Simulation summary

In0.375Ga0.625Se in P63/mmc, random alloy by hybrid DFT (HSE06) => computed band gap with spin-orbit coupling 1.54 eV, computed gap bowing 0.30 eV
monoclinic InGaZnO$_{4}$ (IGZO) in P2/m, #10, V$_{Ga}$–Li$_{Zn}$, ordered alloy by hybrid DFT (HSE06) (remark: Li_Zn–v_Ga(-3) can rearrange into a lower defect; Li_Zn–v_Ga can rearrange into a lower defect; v_Ga(-2) can rearrange into a lower defect; v_Ga can rearrange into a lower defect) => binding energy (positive if they attract) (Li_Zn(-1) + v_Ga(-2) → Li_Zn–v_Ga(-3)) -0.34 eV
trigonal Ge$_{3}$N$_{4}$ (germanium nitride) in P31c, #159, point defect Ni$_{Ge}$, Wyck. 6c, x/a = 0.08, y/b = 0.51, z/c = 0 by hybrid DFT (HSE06) => transition level above valence band (0/-1) 0.73 eV, transition level below conduction band (0/-1) 3.07 eV, transition level above valence band (-1/-2) 2.65 eV, transition level below conduction band (-1/-2) 1.14 eV
trigonal ordered Mg$_{0.5}$Hg$_{0.5}$Se in P3m1, #156, point defect Hg$_{Se}$ by DD-RSH-CAM (remark: further charges may be stable) => transition level above valence band (+2/0) 1.45 eV, transition level below conduction band (+2/0) 0.17 eV
tetragonal GaAuV in P4/nmm, #129, (001) facet, terminated by Au over Ga by DFT (r2SCAN) => work function 4.5 eV
WTe1.867S0.133 in P63/mmc, random alloy by hybrid DFT (HSE06) => computed band gap 1.3 eV
GaSb, O migration by the interstitial mechanism, zinc-blende, charge 0 by hybrid DFT (HSE06) => migration barrier (in all three dimensions) 1.45 eV
SrZn2F6 in P-31m, (11-20) surface, ending in 2 F over F, from the bulk band edges by DFT (r2SCAN) => ionization energy 8.4 eV
orthorhombic Pt$_{3}$Si, (011) facet, terminated by Pt over PtSi by DFT (r2SCAN) => outer atoms move out from slab middle (Pt) -0.14 Å
rhombohedral ordered Mg$_{0.5}$Cd$_{0.5}$O in R3m, #160, point defect Mg$_{i}$, at the allowed chemical potentials that minimize its formation energy by r2SCAN with HSE06 band edges (remark: further charges may be stable) => formation energy with Fermi level in mid gap 0.56 eV
inverse spinel copper(II) gallate in Imma, #74, (101) facet, terminated by a half layer of Cu over Ga, from the bulk band edges by DFT (r2SCAN) => electron affinity 4.2 eV
löllingite (iron diarsenide), point defect Ge$_{As}$, at the allowed chemical potentials that minimize its formation energy by r2SCAN with HSE06 band edges => formation energy with Fermi level in mid gap 0.67 eV